Computed values

Task: estimate the HSEsol result for the (10-10) face of trigonal Mo2 N3 Ta1 [P-31m, no. 162] (8.6 Å thick) (remark: doubtful: it includes the strain energy of another functional's geometry).
Answer: surface energy 2.96 J/m²

Q: What does WC give for the (110) face of cubic Co1 Ru1 Y2 [Fm-3m, no. 225] (14.1 Å thick) (remark: doubtful: it includes the strain energy of another functional's geometry)?
A: The surface energy is 1.77 J/m².

Task: estimate the DFT-r2SCAN result for the (110) surface of Sr2Zr3O8 [C2/m] (16.9 Å film).
Answer: surface energy 1.06 J/m²

Task: estimate the DFT-HSE06 result for the (001) surface of K2MoO2S2 [C2/c] (12.3 Å film).
Answer: surface energy 0.12 J/m²

Task: estimate the DFT-PBEsol result for the (11-20) face of rhombohedral Ag1 S6 Ti3 [R-3, no. 148] (11.7 Å thick).
Answer: surface energy 0.56 J/m²

Q: What does PET-OMAD-S (machine-learned potential) give for the (010) surface of MoRuAl4 [Cmmm] (12.7 Å film)?
A: The surface energy is 1.29 J/m².

Q: What does DFT-HSE06 give for the (101) surface of CaFe2Si2 [I4/mmm] (7.2 Å film) (remark: doubtful: it includes the strain energy of another functional's geometry)?
A: The surface energy is 1.47 J/m².

Q: What does DFT-PBEsol give for the (100) face of tetragonal zinc silicate [I-42m, no. 121] (9.4 Å thick)?
A: The surface energy is 0.89 J/m².

Q: What does DFT-r2SCAN give for the (110) face of tetragonal Hf3 Ir2 Mn1 [P4/mmm, no. 123] (6.9 Å thick)?
A: The surface energy is 1.78 J/m².

Q: What does HSE12s give for the (001) surface of SrMg4Ag2 [P42/mnm] (6.8 Å film) (remark: doubtful: it includes the strain energy of another functional's geometry)?
A: The surface energy is 0.76 J/m².

Q: What does DFT-HSE06 give for the (010) face of monoclinic Ga3 N1 P1 Sb1 [Cm, no. 8] (5.6 Å thick) (remark: doubtful: it includes the strain energy of another functional's geometry)?
A: The surface energy is 0.58 J/m².

Q: What does DFT-PBEsol give for the (010) face of orthorhombic Mg2 Ni1 Y1 [Cmcm, no. 63] (9.9 Å thick)?
A: The surface energy is 0.97 J/m².

Task: estimate the PET-OMAD-S (machine-learned potential) result for the (10-10) surface of BaTiBi3 [P63/mmc] (13.0 Å film).
Answer: surface energy 0.25 J/m²

Task: estimate the DFT-PBEsol result for the (010) face of orthorhombic scandium(III) selenide [Fddd, no. 70] (5.4 Å thick).
Answer: surface energy 0.48 J/m²

Task: estimate the MEAM (force field) result for the (10-10) face of trigonal Co1 Mn1 [P-3m1, no. 164] (4.2 Å thick).
Answer: surface energy 1.64 J/m²

Q: What does PET-MAD-S 1.6 (machine-learned potential) give for the (11-20) face of rhombohedral C3 Nb2 V1 W1 [R3m, no. 160] (4.6 Å thick)?
A: The surface energy is 3.09 J/m².

Q: What does DFT-r2SCAN give for the (001) surface of Sr3GeO [Pnma] (3.5 Å film)?
A: The surface energy is 0.71 J/m².

Q: What does DFT-r2SCAN give for the (110) surface of SrScAgSSe2 [Cmcm] (3.8 Å film)?
A: The surface energy is 0.67 J/m².

Task: estimate the DFT-PBEsol result for the (10-10) face of hexagonal Ag5 Se1 [P-62m, no. 189] (8.7 Å thick).
Answer: surface energy 0.84 J/m²

Task: estimate the MS0 result for the (100) face of tetragonal ordered In0.8Ga0.2As [I-4, no. 82] (4.7 Å thick) (remark: doubtful: it includes the strain energy of another functional's geometry).
Answer: surface energy 0.89 J/m²

Q: What does DFT-HSE06 give for the (11-20) face of rhombohedral Co3 Mn3 Si2 [R3m, no. 160] (3.9 Å thick) (remark: doubtful: it includes the strain energy of another functional's geometry)?
A: The surface energy is 1.42 J/m².

Q: What does DFT-r2SCAN give for the (110) face of tetragonal Al1 Co1 Y2 [P4/mmm, no. 123] (9.6 Å thick)?
A: The surface energy is 1.33 J/m².

Task: estimate the DFT-HSE06 result for the (110) surface of Ba3Zn4Ge2 [C2/m] (4.1 Å film) (remark: doubtful: it includes the strain energy of another functional's geometry).
Answer: surface energy 0.53 J/m²

Q: What does DFT-HSE06 give for the (110) face of tetragonal Au5 Pd4 [I4/mmm, no. 139] (12.0 Å thick) (remark: doubtful: it includes the strain energy of another functional's geometry)?
A: The surface energy is 1.18 J/m².

Task: estimate the MACE-MPA-0 (machine-learned potential) result for the (100) face of tetragonal Be1 Cd3 Te4 [I-42m, no. 121] (9.4 Å thick).
Answer: surface energy 0.54 J/m²

Task: estimate the DFT-r2SCAN result for the (100) surface of CeCoGe3 [I4mm] (6.4 Å film) (remark: doubtful: the cell isn't fully relaxed).
Answer: surface energy 1.01 J/m²

Q: What does PET-OMat-S (machine-learned potential) give for the (100) face of tetragonal Bi1 Hf1 Mg1 [P4/nmm, no. 129] (6.5 Å thick)?
A: The surface energy is 0.99 J/m².

Q: What does AM05 give for the (100) face of tetragonal Fe1 Si1 Y1 [P4/nmm, no. 129] (12.0 Å thick) (remark: doubtful: it includes the strain energy of another functional's geometry)?
A: The surface energy is 1.99 J/m².

Q: What does DFT-PBEsol give for the (001) face of orthorhombic Ge1 Sc3 Te2 [Fddd, no. 70] (6.0 Å thick)?
A: The surface energy is 1.45 J/m².

Task: estimate the DFT-HSE06 result for the (110) face of tetragonal Al3 Co1 Ni3 Pt1 [P4mm, no. 99] (8.0 Å thick) (remark: doubtful: it includes the strain energy of another functional's geometry).
Answer: surface energy 1.96 J/m²

Task: estimate the PBEsol+D3(BJ) result for the (100) face of tetragonal barium thioaluminate [I422, no. 97] (11.5 Å thick) (remark: doubtful: it includes the strain energy of another functional's geometry).
Answer: surface energy 0.49 J/m²

Q: What does optB88-vdW give for the (0001) face of rhombohedral Al4 Ir2 Mn1 [R-3m, no. 166] (20.1 Å thick) (remark: doubtful: it includes the strain energy of another functional's geometry)?
A: The surface energy is 1.82 J/m².